| Crystal | Case | Functional | Remark | Change in specific resistance relative to the clean grain boundary [fΩ m²] | Resistance–area product (RA) [fΩ m²] | Average probability of electron reflection [%] | Ballistic Landauer conductance per unit area [×10¹⁵ S/m²] |
|---|---|---|---|---|---|---|---|
| Si at the Σ9 (114)[1-10] symmetric tilt grain boundary in bcc W | substituting for W, 1.17 solute atoms per nm² | PBEsol + Landauer transport | the same calculation in r2SCAN missed its lab check on pure metals' clean boundaries; may not be converged | 0.020 | 1.24 | 54.2 | 0.4367 |
| Σ7(321)[-111] symmetric tilt GB of CsCl-type RuAl with P replacing Al | 3.0 solute atoms per nm² | LAK + Landauer transport | the same calculation in r2SCAN missed its lab check on pure metals' clean boundaries; may not be converged | -0.12 | 1.06 | 59.2 | 0.5570 |
| C solute at the Σ9 (114)[1-10] STGB in fcc Rh | interstitial, 3.26 solute atoms per nm² | r²SCAN + Landauer transport | this method missed its lab check on pure metals' clean boundaries; may not be converged | 0.129 | 0.538 | 56.0 | 1.041 |
| C at the Σ3 (112) symmetric tilt boundary with a [1-10] tilt axis in fcc iridium | interstitial, 5.52 solute atoms per nm² | PBEsol + spin-orbit coupling + Landauer transport | the same calculation in r2SCAN missed its lab check on pure metals' clean boundaries; the solute changed the boundary's structure; may not be converged | 0.053 | 0.655 | 55.5 | 0.8471 |
| Si at the Σ3(111)[1-10] coherent twin boundary in fcc Al | substituting for Al, 7.24 solute atoms per nm² | LAK + Landauer transport | the same calculation in r2SCAN missed its lab check on pure metals' clean boundaries; the solute hardly binds there; the solute's site lies off the boundary plane; may not be converged | 0.13 | 0.265 | 26.6 | 1.006 |
| W substituting for Ni at the Σ9 (221)[1-10] symmetric tilt grain boundary in CsCl-type NiAl | 1.35 solute atoms per nm² | PBEsol + Landauer transport | the same calculation in r2SCAN missed its lab check on pure metals' clean boundaries; a lower structure may exist; may not be converged | 0.13 | 1.19 | 55.9 | 0.4697 |
| Ag substituting for Ti at the (113) twin boundary in C54 TiSi2 | 1.4 solute atoms per nm², with a the shortest axis and c the longest | LAK + Landauer transport | the same calculation in r2SCAN missed its lab check on pure metals' clean boundaries; may not be converged | 0.32 | 1.98 | 54.4 | 0.2753 |
| Mg-doped Σ27 (115)[1-10] symmetric tilt grain boundary in fcc Cu | substituting for Cu, 3.01 solute atoms per nm² | LAK + Landauer transport | the same calculation in r2SCAN missed its lab check on pure metals' clean boundaries; may depend on the cell's size; may not be converged | 0.028 | 0.152 | 14.6 | 0.9622 |
| Ni substituting for Cu at the (211) twin boundary in θ-CuAl2 | 2.71 solute atoms per nm² | PBEsol + Landauer transport | the same calculation in r2SCAN missed its lab check on pure metals' clean boundaries; may include another fault beside the boundary; may not be converged | 0.025 | 0.891 | 46.8 | 0.5252 |
| Mn solute at the Σ7(0001) twist GB in hcp Ru | substituting for Ru, 2.26 solute atoms per nm² | r²SCAN + Landauer transport | this method missed its lab check on pure metals' clean boundaries; the functionals differ widely on the added resistance; what a magnetic solute adds depends strongly on the functional; may not be converged | 0.101 | 0.728 | 55.1 | 0.7569 |
| Ag-doped Σ17(530)[001] symmetric tilt grain boundary in bcc Mo | substituting for Mo, 1.15 solute atoms per nm² | LAK + Landauer transport | the same calculation in r2SCAN missed its lab check on pure metals' clean boundaries; may not be converged | -0.025 | 0.911 | 51.3 | 0.5628 |
| Mg substituting for Ni at the (011) twin boundary in MnP-type NiSi | 3.01 solute atoms per nm² | r²SCAN + Landauer transport | this method missed its lab check on pure metals' clean boundaries; the solute changed the boundary's structure; may not be converged | 0.21 | 2.05 | 53.5 | 0.2615 |